[PET-MAD-S 1.6 (machine-learned potential)] InAl₂BAs₄ (#156): softest optical mode frequency at q = 0 (negative if unstable) = 45.11 cm-1
[rigid-ion Morse (force field)] rutile (TiO₂): stiffness matrix element C44 = 134.8 GPa, isotropic Poisson ratio (VRH) = 0.257; vs experimental value: C44 = 124.43 GPa (rutile, single crystal, 298 K), Poisson's ratio = 0.281 (rutile, single crystal, 298 K, Hill average from single-crystal constants, Brillouin scattering)